Simulation summary

Calculations on substitutional Sn on Si site 1 (3 Ti, 2 Ge and 1 Si neighbors) in plane 1 of the amorphous Ti0.62(Si,Ge)0.38/Si0.5Ge0.5 interface (sample 3) with r2SCAN meta-GGA yield a dopant-induced volume change of 8.09 Å^3, an energy change remaining after removal of the dopant of 0.00028 eV and an unsigned residual change in volume following dopant removal of 0.032 Å^3.